a-InGaZnO4, O atom (bonded to 4 In; 3.28 Å from the defect) at an O vacancy (charge +2; the missing O was bonded to 1 In, 1 Ga and 2 Zn; nearest metals Zn at 2.2 Å, Zn at 2.4 Å, In at 2.4 Å, Ga at 3.0 Å and In at 3.6 Å); LAK on r2SCAN geometries (remark: such values missed their lab check; a learned potential made the glass; includes a lasting rearrangement of the glass); electric quadrupole coupling constant C_Q of the O-17 nucleus: -2.53 MHz